| crystal | functional | remark | valence band offset E_v(film) − E_v(substrate) [eV] | conduction band offset E_c(film) − E_c(substrate) [eV] |
|---|---|---|---|---|
| Pnnm InS(100) on F-43m ZnS(110) | r2SCAN+rVV10 with HSE06 band edges | - | -0.708 | -2.22 |
| P-3m1 La2O3(0001) on P-6m2 InSe(0001) | r2SCAN+rVV10 with HSE06 band edges | - | -0.344 | 3.83 |
| I4/mmm Ca4As2O(001) on Pm-3m TlCl(110), coincidence cell 2 | r2SCAN+rVV10 with HSE06 band edges | - | 1.14 | 0.734 |
| Fd-3m ZnAl2S4(110) on F-43m BeTe(110) | r2SCAN+rVV10 with HSE06 band edges | - | -2.21 | -1.18 |
| Pna21 ZnSiN2(010) on C2/c BiVO4(010) | r2SCAN+rVV10 with HSE06 band edges | - | 0.182 | 1.92 |
| Fm-3m CdO(100) on P42/mnm TiO2(100), coincidence cell 2 | r2SCAN+rVV10 with HSE06 band edges | - | 2.05 | -0.449 |
| Pnma BaBr2(100) on Ia-3 Lu2O3(110) | r2SCAN+rVV10 with HSE06 band edges | - | -0.648 | -1.17 |
| R-3m Ba2PCl(10-14) on P42/mnm SnO2(110), fit 3 | r2SCAN+rVV10 with HSE06 band edges | - | 1.98 | 0.944 |
| Pnma SrZrO3(010) on Pm-3m KZnF3(100) | r2SCAN+rVV10 with HSE06 band edges | - | 1.75 | 0.681 |
| Cmcm DyCl3(001) on P63mc ZnO(10-10) | r2SCAN+rVV10 with HSE06 band edges | 4f levels left out | -0.723 | 1.54 |
| Cmcm Gd3NbO7(100) on Fm-3m MgS(100), coincidence cell 2 | r2SCAN+rVV10 with HSE06 band edges | 4f levels left out | -1.44 | -1.01 |
| R-3m KLaO2(10-14) on R-3c Al2O3(11-23), coincidence cell 2 | r2SCAN+rVV10 with HSE06 band edges | - | 0.745 | -2.32 |
| P63mc CdS(10-10) on P4/nmm BaHBr(101) | r2SCAN+rVV10 with HSE06 band edges | - | 0.555 | -1.33 |
| P63/mmc WS2(0001) on I-42m Cu2HgSiTe4(103) | r2SCAN+rVV10 with HSE06 band edges | - | -0.659 | 0.151 |
| I4/mmm Sr2ZnN2(001) on F-43m GaAs(110) | r2SCAN+rVV10 with HSE06 band edges | - | 0.669 | 0.984 |
| P42/mnm MgF2(110) on P3221 SiO2(10-10), coincidence cell 2 | r2SCAN+rVV10 with HSE06 band edges | - | -1.99 | -0.227 |